compound  symmetry  case  method  remark  ¹⁷O HFC principal value Aii (lowest in magnitude) [MHz]  ¹⁷O principal hyperfine coupling constant (middle by magnitude) [MHz]  ¹⁷O A-tensor eigenvalue of largest magnitude [MHz]  core-polarization contribution to the ¹⁷O isotropic hyperfine coupling constant [MHz]
rutile (TiO₂)  -  Fe substitutional on Ti (Fe_Ti), charge -1, spin 5/2, about D2h symmetry, nucleus: O with 2 Ti at 1.90 to 1.92 Å and 1 Fe at 2.00 Å, 2.0 Å from the atom with the most spin, mean of 4 alike  DFT-HSE06  -  -7.99  -9.15  -15.4  2.81
monoclinic HfO₂  P2₁/c, #14  Y–N complex (Y_Hf–N_O), charge -1, spin 1/2, on the O site with 4 Hf at a mean 2.20 Å, about C1 symmetry, nucleus: O with 3 Hf at 2.13 to 2.19 Å and 1 Y at 2.24 Å, 2.73 Å from the atom with the most spin  DFT-HSE06  this charge is never the stable one  -2.77  -3.00  -14.5  2.89
α-Al2O3  R-3c  Os on Al's site, charge +1, spin 1, about C1 symmetry, nucleus: O with 3 Al at 1.87 to 2.04 Å and 1 Os at 1.94 Å, 1.94 Å from the atom with the most spin  DFT-HSE06  not fully relaxed  7.91  -7.93  -10.9  7.47